orthorhombic Mn16O31 (Amm2, No. 38) | r²SCAN+U | formation enthalpy: -1.81 eV/atom
MnAl2O4 spinel (Fd-3m) | PBE | formation enthalpy: -2.53 eV/atom; vs lab value: formation enthalpy -2100.4 kJ/mol, or -3.1099 eV/atom (cubic, 298 K)
tetragonal LiSrLaH6 (I4mm, No. 107) | r²SCANh | formation enthalpy: -0.64 eV/atom
CaCrO(AsO4) (C2/c) | r²SCAN+U | formation enthalpy: -2.33 eV/atom
CsYHgO3 (Cmcm) | r²SCAN+rVV10 | formation enthalpy: -2.12 eV/atom
rhombohedral Sc2Be2P (R-3m, No. 166) | r2SCAN | formation enthalpy: -0.70 eV/atom
tetragonal Li2CdSiSe4 (I-4, No. 82) | HSEsol | formation enthalpy: -0.94 eV/atom
TiNb3 (Fm-3m) | PBE | formation enthalpy: 0.04 eV/atom
orthorhombic NiMnF4 (P21212, No. 18) | r²SCAN+U | formation enthalpy: -2.62 eV/atom
K2CoO3 (P-1) | r²SCAN+U | formation enthalpy: -1.38 eV/atom
monoclinic CsPb2Br2Cl3 (C2/c, No. 15) | PBE | formation enthalpy: -1.33 eV/atom
Cs2SeF6 (Fm-3m) | r2SCAN | formation enthalpy: -2.40 eV/atom
hexagonal Re2B2P (P63/mmc, No. 194) | PBE | formation enthalpy: -0.30 eV/atom
LiVCl3 (P6322) | r²SCAN+U | formation enthalpy: -1.76 eV/atom
Cs2Pt (P63/mmc) | r²SCAN+rVV10 | formation enthalpy: -0.09 eV/atom
orthorhombic RaAgO2Br (Cmcm, No. 63) | r²SCAN+rVV10 | formation enthalpy: -1.47 eV/atom
orthorhombic seleninyl fluoride (Ama2, No. 40) | r2SCAN | formation enthalpy: -1.41 eV/atom
tetragonal NaAg2TiS4 (P-42m, No. 111) | r2SCAN | formation enthalpy: -0.79 eV/atom
hexagonal SmPtP (P-6m2, No. 187) | r2SCAN | formation enthalpy: -1.52 eV/atom
rhombohedral Ca2BN2(N3) (R-3m, No. 166) | PBE | formation enthalpy: -0.72 eV/atom
tetragonal NaFeS2 (I-42d, No. 122) | PBE | formation enthalpy: -0.71 eV/atom
orthorhombic ScMnIn (Imma, No. 74) | r2SCAN | formation enthalpy: -0.28 eV/atom
monoclinic Li4Fe6O11 (C2, No. 5) | r2SCAN | formation enthalpy: -1.83 eV/atom
tetragonal ScPd4AuGe (P4/mmm, No. 123) | r2SCAN | formation enthalpy: -0.71 eV/atom
trirutile zinc antimonate | r2SCAN | formation enthalpy: -1.60 eV/atom
monoclinic MnSeO4·H2O (C2/c, No. 15) | r²SCAN+U | formation enthalpy: -1.25 eV/atom
tetragonal ScNi2Al3 (P4/mmm, No. 123) | r2SCAN | formation enthalpy: -0.56 eV/atom
monoclinic LiTaWO6 (C2/m, No. 12) | r2SCAN | formation enthalpy: -2.64 eV/atom
triclinic Fe3V3O10 (P-1, No. 2) | r²SCAN+U | formation enthalpy: -2.10 eV/atom
tetragonal Mg3Pd2Bi (P4/mmm, No. 123) | r2SCAN | formation enthalpy: -0.50 eV/atom
tetragonal digallium pentatelluride (I4/m, No. 87) | r²SCAN+rVV10 | formation enthalpy: -0.29 eV/atom
tetragonal Ca2NiN2 (I4/mmm, No. 139) | r2SCAN | formation enthalpy: -0.85 eV/atom